With rev-vdW-DF2, we obtain for Ru(CH3CH(CH2)CH3)Cl(CO)3/RuAl(100) (Al-terminated) a minimum bond length from adsorbed-species ruthenium to surface aluminum of 2.81 Å, a minimum bond length from adsorbed-species oxygen to surface aluminum of 2.08 Å, a minimum bond length from adsorbed-species chlorine to surface aluminum of 2.33 Å, a max. Ru-C bond length (adsorbate) of 2.21 Å, a longest C-C bond length in the adsorbate of 1.54 Å and a max. C-O bond length (adsorbate) of 1.21 Å.